Simulation summary

Calculations on IrNiPb4 in P4/mmm with r²SCAN yield a mass density of 12.57 g cm⁻³, an average nearest-neighbor distance of 2.839 angstrom, an a of 4.655 angstrom, a c lattice constant of 6.581 angstrom and an average of the 10 shortest interatomic distances from the Pb site of 3.115 angstrom.

With HSE06, we obtain for KAu3S2 in P-3m1 a mass density of 6.548 g cm⁻³, an average nearest-neighbor distance of 2.565 angstrom, an a of 6.182 angstrom, a c lattice constant of 5.318 angstrom and an average of the 18 shortest interatomic distances from the K site of 3.970 angstrom.

With r²SCAN+rVV10, we obtain for RuSeF in P3m1 a mass density of 6.797 g cm⁻³, an average nearest-neighbor distance of 2.322 angstrom, an a of 3.265 angstrom, a c lattice constant of 5.268 angstrom and an average of the 3 shortest interatomic distances from the Se site of 2.374 angstrom.

Calculations on Mo2RuNi in Pmmm with r²SCAN yield a mass density of 10.58 g cm⁻³, an average nearest-neighbor distance of 2.655 angstrom, an a of 2.735 angstrom, a lattice parameter b of 3.786 angstrom, a c lattice constant of 5.328 angstrom and a shortest interatomic distance involving Ru of 2.664 angstrom.

Calculations on Hf3Te in Pm-3n with r²SCAN yield a mass density of 12.94 g cm⁻³, an average nearest-neighbor distance of 2.852 angstrom, an a of 5.541 angstrom and an average of the 14 shortest interatomic distances from the Hf site of 3.220 angstrom.

With HSE06, we obtain for Cs2K2Mg4SbAs3 in I4mm a mass density of 3.506 g cm⁻³, an average nearest-neighbor distance of 3.024 angstrom, an a of 6.606 angstrom, a c lattice constant of 17.10 angstrom, a Sb–neighbour distance averaged over the 4 closest atoms of 2.887 angstrom and an As–neighbour distance averaged over the 4 closest atoms of 2.741 angstrom.

With r²SCAN, we obtain for CdSnSe2 in P4/mmm a mass density of 6.458 g cm⁻³, an average nearest-neighbor distance of 2.918 angstrom, a Cd–neighbour distance averaged over the 6 closest atoms of 2.924 angstrom and a Sn–neighbour distance averaged over the 6 closest atoms of 2.924 angstrom.

With r²SCAN, we obtain for PdPt5Fe2 in I4/mmm (remark: not the ground state) a mass density of 16.91 g cm⁻³, an average nearest-neighbor distance of 2.746 angstrom, an a of 5.497 angstrom, a c lattice constant of 7.757 angstrom and an average of the 12 shortest interatomic distances from the Pd site of 2.747 angstrom.

Calculations on Ba2MnZn2P2O2 in I4/mmm with r²SCAN yield a mass density of 5.538 g cm⁻³, an average nearest-neighbor distance of 2.413 angstrom, an a of 4.164 angstrom and an average of the 4 shortest interatomic distances from the P site of 2.492 angstrom.

Calculations on PtRh2Zn in Cmmm with PBEsol yield a mass density of 14.00 g cm⁻³, an average nearest-neighbor distance of 2.683 angstrom, an a of 5.458 angstrom, a lattice parameter b of 7.487 angstrom, a c lattice constant of 2.707 angstrom and an average of the 12 shortest interatomic distances from the Pt site of 2.694 angstrom.

Calculations on Zr2GeN in P63/mmc with r²SCAN yield a mass density of 7.043 g cm⁻³, an average nearest-neighbor distance of 2.421 angstrom, an a of 3.291 angstrom, a c lattice constant of 13.53 angstrom and an average of the 3 shortest interatomic distances from the Zr site of 2.278 angstrom.

Calculations on Sc4Se3SCl4 in Fmm2 with HSE06+D3 yield a mass density of 3.280 g cm⁻³, an average nearest-neighbor distance of 2.550 angstrom, an a of 7.458 angstrom, a lattice parameter b of 10.58 angstrom, a c lattice constant of 15.16 angstrom and a S–neighbour distance averaged over the 4 closest atoms of 2.594 angstrom.

Calculations on FeCu2Ga4 in I4/mmm with r²SCAN (remark: doubtful: a missing or small moment may come from starting with too little spin, or none) yield a mass density of 7.910 g cm⁻³.

Calculations on CaFe2SiP in I4mm with r²SCAN yield a mass density of 4.810 g cm⁻³, an average nearest-neighbor distance of 2.373 angstrom and a Fe–neighbour distance averaged over the 4 closest atoms of 2.215 angstrom.

Calculations on NbTiSi in I4/mmm with r²SCAN yield a mass density of 5.936 g cm⁻³, an average nearest-neighbor distance of 2.619 angstrom, an a of 3.624 angstrom, a c lattice constant of 14.38 angstrom and an average of the 5 shortest interatomic distances from the Nb site of 2.652 angstrom.

Calculations on Ba3Sb2O8 in R-3m with r²SCAN yield a mass density of 5.704 g cm⁻³, an average nearest-neighbor distance of 2.049 angstrom, an a of 6.069 angstrom, a c lattice constant of 21.45 angstrom and an average of the 4 shortest interatomic distances from the Sb site of 1.879 angstrom.